Calculated properties

We ran r2SCAN with HSE06 band edges on an Ag(Al) center in CuAu-ordered AlGaAs2 (chemically ordered alloy) (remark: such peaks were too low in GaN) and found that its emission peak if radiative (hole capture at charge -2) is 0.84 eV.

We ran r2SCAN+rVV10 with HSE06 band edges on a Rh(W) center in 2H-tungsten disulphide (remark: such peaks were too low in GaN) and found that its emission peak if radiative (hole capture at charge -1) is 0.68 eV.

When a Fe(Si) center in 4H-silicon carbide (P63mc, No. 186) (lattice site of multiplicity 2 and Wyckoff letter b, bonded to 4 C, bond lengths averaging 1.89 Å) is calculated with r2SCAN with HSE06 band edges (remark: such peaks were too low in GaN; this method missed its lab check on levels), the emission peak if radiative (electron capture at charge +1) is 2.00 eV.

We ran r2SCAN with HSE06 band edges + a polaron self-interaction correction on a Mg(Hf) center in triclinic HZO (P-1, No. 2) (chemically ordered alloy) (remark: a charge may not be stable; such peaks were too low in GaN) and found that its emission peak if radiative (electron capture at charge -1) is 2.95 eV.

We ran r2SCAN with HSE06 band edges on Cr on Mg's site in MgAl2O4 spinel (Fd-3m) (remark: such peaks were too low in GaN; this method missed its lab check on levels) and found that its emission peak if radiative (hole capture at charge 0) is 2.86 eV.

When a Na(i) center in c-boron nitride is calculated with r2SCAN with HSE06 band edges (remark: the carriers may be the host's own; a lower state may be missing; such peaks were too low in GaN), the emission peak if radiative (hole capture at charge 0) is 3.13 eV.

We ran r2SCAN with HSE06 band edges on interstitial Ti in InAl7N8 (Cm) (an ordered alloy) (remark: a lower state may be missing; an unsure finite-size correction; such peaks were too low in GaN) and found that its emission peak if radiative (hole capture at charge +2) is 1.47 eV.

We ran r2SCAN with HSE06 band edges on a Mn(i) center in diamond cubic silicon (remark: a lower state may be missing; such peaks were too low in GaN) and found that its emission peak if radiative (hole capture at charge 0) is 0.68 eV.

When a Ga(Si) center in sinoite (disilicon dinitride oxide) is calculated with r2SCAN with HSE06 band edges + a polaron self-interaction correction (remark: such peaks were too low in GaN; this method missed its lab check on levels), the emission peak if radiative (electron capture at charge 0) is 4.21 eV.

We ran r2SCAN with HSE06 band edges on a H(O) center in rhombohedral yttrium oxyfluoride (remark: the carriers may be the host's own; such peaks were too low in GaN; this method missed its lab check on levels) and found that its emission peak if radiative (hole capture at charge -1) is 4.00 eV.

We ran r2SCAN with HSE06 band edges on interstitial W in zinc-blende AlP (F-43m) (remark: a lower state may be missing; such peaks were too low in GaN) and found that its emission peak if radiative (hole capture at charge 0) is 1.15 eV.

When Sn on P's site in zinc-blende GaP (F-43m) is calculated with r2SCAN with HSE06 band edges (remark: such peaks were too low in GaN; this method missed its lab check on levels), the emission peak if radiative (electron capture at charge 0) is 1.24 eV.